Calculated properties

Formula	Space group	Case	Method	Remark	Result
N–Si bond cleavage in adsorbed SiN, leaving N* and Si*, on CoAl(110) with mixed Al/Co termination	-	-	optB88-vdW//rev-vdW-DF2	the same calculation in rev-vdW-DF2 missed its lab check	forward barrier Ea,fwd, referenced to the adsorbed reactant 0.75 eV
loss of one H atom from adsorbed CH₂CHO to the W(110) surface, leaving CHCHO* and H*	-	-	rev-vdW-DF2	this method missed its lab check	forward barrier Ea,fwd, referenced to the adsorbed reactant 0.42 eV
gas-phase reaction GaMe2Cl + HF → GaMe2F + HCl	-	-	CCSD(T)//PBE0-D3(BJ)	-	molar enthalpy of reaction, Δ_rH_m, at 298 K 27.7 kJ/mol
α-quartz silica	-	Fᵢ-Zr_{Si} complex, charge -1, atom: F with 1 Zr at 2.01 Å and 3 O at 2.49 to 2.56 Å, part of the defect	PBEsol ΔSCF on r2SCAN geometries	such values missed their lab check, which had only other elements	F 1s BE shift referenced to the fluorine-on-oxygen defect with charge +1 -7.52 eV
the reaction SiH3CH3* → SiH2CH3* + H* on Si-terminated NbSi2(10-12)	-	-	rev-vdW-DF2	not checked against measurements	reaction energy for separately adsorbed reactants and products -0.69 eV
second transition state in the aqueous cleavage of the Si-F bond of SiH2(SiH3)-F (a cluster model of silicon after a halogen's etch) by water (helped by HF)	-	3 further explicit waters, etchant at 1 mol/L, associative path; at this point: Si-F breaks and 2 H transfers	B3LYP-D4/C-PCM	-	Si–F(leaving group) distance 1.922 angstrom; imaginary frequency magnitude 434 1/cm
reaction Ir(acac)(CO)2* + O* → Ir(CH3C(O)CC(CH3)O)(CO)2* + OH* on Ir(211)	-	acac: acetylacetonate	rev-vdW-DF2	-	dTS(C-H), breaking bond 1.65 angstrom; length of the forming H-O bond in the transition state 1.08 angstrom; ν_imag of the transition state (magnitude, slab frozen) 631 1/cm; net charge on the adsorbate at the saddle point (Bader partitioning) -1.16 e; ZPE difference between transition state and initial state -0.16 eV
amorphous InGaZnO_x (In/Ga/Zn molar ratio 4/1/1)	-	In atom (neighbours O at 2.12, 2.12, 2.15, 2.30, 2.33 and 2.42 Å; nearest metal In at 3.18 Å; 2.7 Å from the defect) at interstitial H (charge +1; as a hydroxyl; nearest metals In at 2.6 Å, Zn at 2.6 Å, In at 2.7 Å, In at 2.8 Å and Ga at 3.2 Å)	HSE06 on r2SCAN geometries	such values missed their lab check, which had only other elements; a learned potential made the glass	indium-115 quadrupolar coupling C_Q -248 MHz; asymmetry ηQ of the quadrupole coupling tensor 0.70
β-Si₃N₄ (0001) facet functionalized with NH₂ at 6.0/nm² and NH at 6.0/nm²	-	W atom (in F4H2NW; bonded to 4 F and N, and to N of the surface) of the adsorbed product of the step N-WF5* + NH3 → N-WF4(NH2)* + HF (earlier: WF6 binds at N-H and loses F as HF), adsorption density 0.67 nm⁻²	HSE06 ΔSCF on r2SCAN+rVV10 geometries	its lab check passed, but had no case like this; its calibration, in a metal, may not carry over; the product may have lower forms; less sure, as electrons probably drifted into a level that the hole pulls down; functionals disagree widely; less sure for a transition metal in a compound	W 4f7/2 core-electron binding energy (CEBE) from the adsorbate-free substrate's vacuum level on a scale anchored to one measured line 39.28 eV
Ca replacing Ga at the 180° (101̄0) DW in wurtzite-phase GaN	-	inversion boundary IDB* with zigzag structure, defect with q = -1, periodic wall area 99 Å² per defect, wall moved without bending	r2SCAN+rVV10	not checked against measurements	energy barrier for moving the defect-free domain wall over the same wall area 3.439 eV
La-doped zinc-blende AlN (25% of cations replaced)	-	fully relaxed, single Al₃₆La₁₂N₄₈ SQS	HSE06 on r2SCAN+rVV10 geometries	not checked against measurements	valence band top measured from that of the wurtzite phase, using anion alignment 0.02 eV; conduction-band offset relative to the wurtzite phase, aligned at the anions -0.05 eV
Si(111), with one H on each top Si atom	-	etch step (*Si)SiH3 + HF(g) → *SiH + SiH3F(g) (HF breaking the last Si-Si back bond), 1.15 nm² cell	RPBE//r2SCAN+rVV10	r2SCAN+rVV10 missed its lab check on barriers	barrier height measured from the adsorbed state 1.56 eV; TS energy relative to separated reactants 1.59 eV; reverse barrier from the adsorbed products 2.53 eV
180° domain wall parallel to (101̄0) in Al₀.₉₁₇Gd₀.₀₈₃N (wurtzite, P6_3mc)	-	IDB* zigzag wall, one random alloy configuration, 216-site supercell	r2SCAN+rVV10	not checked against measurements	areal energy density of the domain wall 189 mJ/m²; average domain wall migration barrier per unit area for a one-step advance of a flat wall 540 mJ/m²
gaseous Rh(O2CH)2	-	name: bis(formato)rhodium	ωB97X-D3(BJ)	-	zero-point energy EZP 1.334 eV
AlMe2Cl adsorbed on 4H-SiC(000-1), with one H on each top C atom	-	coverage 1.02 per nm², intact	r2SCAN+rVV10	not checked against measurements; counts from the monomer, though the vapour can be largely dimers	E_ads (negative for stable adsorption) -0.44 eV
intermetallic Al₂Ti	No. 65	single Al self-diffusion hop by the vacancy mechanism, Al(2d) → Al(4j), jump distance 2.86 Å, fractional displacement (0.5, -0.17, 0), cell with a < b	r²SCAN	not checked against measurements	migration barrier 1.12 eV; energy barrier for the reverse jump 1.68 eV